Simulation summary

When the neutral v_Se defect (site 4 of 4) in monoclinic CsCr₅Se₈ (space group C2/m, #12) (28-atom cell) is calculated with optPBE-vdW, the net spin moment of the cell is 32.01 μB and the largest spin moment on one atom is 3.389 μB.